MgCr2O4 [Fd-3m]
functional: r2SCAN+U
Debye mean of the sound speeds: 4.65 km/s
highest sound speed in any direction: 8.50 km/s
lowest sound speed in any direction: 3.48 km/s
acoustic impedance of a polycrystal: 35.7 MRayl
least lattice thermal conductivity at 300 K by Cahill's model: 1.43 W/(m K)